{"compound": "non-crystalline In-Ga-Sn oxide with In, Ga and Sn in a 4:1:1 molar ratio", "method": "r2SCAN meta-GGA", "remark": "a learned potential made the glass; not checked against measurements", "population of 2-fold O sites as a share of all O [%]": 1, "population of 3-fold O sites as a share of all O [%]": 52, "population of 4-fold O sites as a share of all O [%]": 46, "population of 5-fold O sites as a share of all O [%]": 1}
{"compound": "SiFI2(ads) → SiI2(ads) + F(ads) on Si-terminated IrSi(011) (axes b < a < c)", "method": "optB88-vdW//rev-vdW-DF2", "remark": "not checked against measurements", "reaction energy E_rxn, non-interacting separate adsorbates [eV]": -0.57}
{"compound": "beta-silicon nitride", "space_group": "P63/m", "system": "substitutional zirconium impurity at the silicon site (ZrSi), neutral charge state", "method": "DFT (PBEsol)", "remark": "its small supercell probably lowers the symmetry", "Zr–N interatomic distance (3 closest N neighbours) [Å]": 1.99, "spring constant along the Zr–N axis for each of the 3 nearest N atoms [eV/Å²]": 17.7, "interatomic distance r(Zr–N) to the 4th closest N atom [Å]": 2.02, "k_stretch(Zr–N) for the 4th nearest N [eV/Å²]": 15.4}
{"compound": "α-quartz SiO2", "space_group": "P3221", "system": "Ge on Si's site next to interstitial O, charge -2, C1 symmetry", "method": "HSE06 at r2SCAN's lattice", "d(O–Si) at the defect [Å]": 1.657}
{"compound": "Sb_6 on graphene", "system": "unreacted with the surface", "method": "r2SCAN+rVV10", "remark": "this method missed its lab check; the flat form isn't level", "energy of the heaped or upright form less the flat-lying form [eV]": -1.95}
{"compound": "w-Al0.83Sc0.17N:In with In at 4.17% of cation sites", "system": "zero external stress, random alloy modelled by one Al38Sc8In2N48 SQS", "method": "HSE06 hybrid DFT", "static dielectric constant perpendicular to c at fixed strain": 8.66, "static relative permittivity ε_r along c at constant strain": 10.81}
{"compound": "bare amorphous InGaZnO4", "system": "N atom (bonded to 2 C and Si, and to Ga of the surface; one of 2 alike) of intact adsorbed SiH(NMe2)3, coverage 0.86 per nm²", "method": "r2SCAN ΔSCF on r2SCAN+rVV10 geometries", "remark": "not checked against measurements; one small patch, and a learned potential made the glass; at best metastable, as a reacted form is lower; a bond of the surface opens", "N 1s core-electron binding energy shift (ΔCEBE) from N attached to 2 C and one Si in gaseous (Me2N)3SiH [eV]": 1.29, "N 1s core-electron binding-energy shift excluding final-state relaxation, relative to N coordinated by 2 C and Si in gas-phase SiH(NMe₂)₃ [eV]": 2.81, "final-state (screening) part of the N 1s shift (relative to N bonded to 2 C and Si in gaseous SiH(NMe2)3) [eV]": -1.52}
{"compound": "glassy Ga2O3", "system": "Ga atom (with a share of the trapped electrons; neighbours O at 1.91, 1.93 and 1.95 Å; nearest metal Ga at 2.45 Å; 1.14 Å from the defect) at an O vacancy holding one H (charge -1; as H on metal; the missing O was bonded to 3 Ga; nearest metals Ga at 1.1 Å, Ga at 1.6 Å, Ga at 2.5 Å, Ga at 3.1 Å and Ga at 3.4 Å)", "method": "r2SCAN meta-GGA", "remark": "not checked against measurements; a learned potential made the glass; metals trap two of the electrons, and in HSE06 such forms are almost never as stable as charge +1; without the cell's charged background, about 0.2 eV higher per unit of positive charge; with the core hole its sign may differ", "initial-state contribution to the Ga 1s binding energy shift from the average over Ga atoms in the defect-free film [eV]": 0.29, "initial-state ΔBE(Ga 1s) vs. the same atom without the defect [eV]": 0.32}